| Compound | Space group | System | Theory | Work function [eV] |
|---|---|---|---|---|
| Ag3Ge | P-6m2, #187 | (11-20) slab, 8.6 Å film | LDA | 4.62 |
| ZnAl2 | P-3m1, #164 | (10-10) slab, 7.3 Å film | r2SCAN+D4 | 4.18 |